{"formula": "vanadium nickel phosphide V4Ni2P3", "case": "(010) thin film, ~10 Å thick ({10-10} of the parent hexagonal lattice), outermost V replaced by W", "xc": "DFT-HSE06", "E_vac − EF [eV]": 4.24}
{"formula": "Hf3MoRu2 intermetallic", "case": "(110) thin film, around 11 angstroms thick, outermost ruthenium swapped out for cobalt", "xc": "DFT-r2SCAN", "E_vac − EF [eV]": 4.17}
{"formula": "indium selenide In8Se", "case": "(100) thin film, around 11 angstroms thick, outermost indium swapped out for aluminum", "xc": "HISS", "remark": "doubtful: this k-mesh is coarse for a metal", "E_vac − EF [eV]": 4.20}
{"formula": "Mg3PtAu2 intermetallic", "sg": "P4/mmm, tetragonal", "case": "(110) slab, 11.2 Å thick", "xc": "TASK", "E_vac − EF [eV]": 3.63}
{"formula": "ScPd6Sn2 intermetallic", "sg": "P-62m, hexagonal", "case": "(10-10) slab, 19.4 Å thick", "xc": "r²SCAN+SOC", "E_vac − EF [eV]": 4.68}
{"formula": "MgZr intermetallic", "case": "(001) thin film, thickness ≈ 10 Å, indexed as {100} in the underlying cubic cell, Zn substituted for the outermost Mg", "xc": "DFT (LDA)", "E_vac − EF [eV]": 4.09}
{"formula": "WIr2Al intermetallic", "sg": "P4/mmm, tetragonal", "case": "(110) slab, 10.0 Å thick", "xc": "DFT-r2SCAN", "E_vac − EF [eV]": 4.82}
{"formula": "TaMo intermetallic", "sg": "C2/m, monoclinic", "case": "(010) slab, 9.0 Å thick", "xc": "DFT-HSE06", "E_vac − EF [eV]": 4.68}
{"formula": "Y2RhSn intermetallic", "sg": "P21/m, monoclinic", "case": "(010) slab, 5.8 Å thick", "xc": "TM", "E_vac − EF [eV]": 3.36}
{"formula": "Pd4AuIn", "sg": "C2/m", "case": "(100) surface, 8.4 Å film", "xc": "DFT-HSE06", "remark": "doubtful", "E_vac − EF [eV]": 4.65}
{"formula": "LaAuCu2 intermetallic", "case": "(11-20) thin film, approximately 9 Å thick, indexed in the unit cell of the ordered structure", "xc": "DFT-HSE06", "remark": "doubtful: this k-mesh is coarse for a metal", "E_vac − EF [eV]": 3.67}
{"formula": "ScNiAl2 intermetallic", "sg": "Cmcm, orthorhombic", "case": "(001) slab, 6.6 Å thick", "xc": "DFT-r2SCAN", "E_vac − EF [eV]": 4.02}
{"formula": "Y4PtIn3 intermetallic", "case": "(110) thin film, thickness t ≈ 10 Å (ordered-cell indices), La substitution at the outermost Y sites", "xc": "HISS", "remark": "doubtful: this k-mesh is coarse for a metal", "E_vac − EF [eV]": 2.84}
{"formula": "Au3InAl intermetallic", "sg": "P21/m, monoclinic", "case": "(001) slab, 16.1 Å thick", "xc": "DFT-r2SCAN", "E_vac − EF [eV]": 4.09}
{"formula": "nickel hafnium germanide Ni2HfGe2", "sg": "I4/mmm, tetragonal", "case": "(100) slab, 5.7 Å thick", "xc": "DFT-r2SCAN", "E_vac − EF [eV]": 4.59}
{"formula": "MnFe5Co2 intermetallic", "sg": "Cmm2, orthorhombic", "case": "(010) slab, 3.9 Å thick", "xc": "DFT-r2SCAN", "remark": "doubtful", "E_vac − EF [eV]": 4.69}